Calculated properties

crystal & system & functional & remark & vertical emission energy for recombination of a conduction band electron with the defect in charge state 0 [eV] \\
\hline
monoclinic hafnia & $\mathrm{Sc_{Hf}}$, spin state with total moment 1 μB for defect charge 0 and 0 μB for defect charge -1 & DD-r2SCAN & the same atoms are lower as another defect; such values missed their lab check & 4.14 \\